Mg$_2$SSe$_5$Zn$_4$ [P3m1], (0001) plane strained biaxially by +1.6%, remaining dimensions unchanged by PBE -> energy difference ΔE with respect to the unstrained lattice 4.595 meV atom⁻¹, average in-plane stress (tensile positive) 1.846 GPa
Mn2GaAlGe2 [P4mm], -0.8% biaxial strain in the (110) plane by LDA (remark: doubtful: it includes the strain energy of another functional's geometry) -> energy difference ΔE with respect to the unstrained lattice -3.724 meV atom⁻¹
ordered SnGe$_{1.5}$Si$_{0.5}$N$_4$ [C2/m], +0.8% uniaxial deformation along [100] by PBEsol -> energy difference ΔE with respect to the unstrained lattice 0.789 meV atom⁻¹, tension-positive uniaxial stress 3.116 GPa
Co$_3$GePd$_3$Si$_2$ [Pm], under +6.75% shear between [001] and [010] by MACE-MPA-0 (machine-learned potential) -> energy difference ΔE with respect to the unstrained lattice 14.34 meV atom⁻¹, shear stress component 5.000 GPa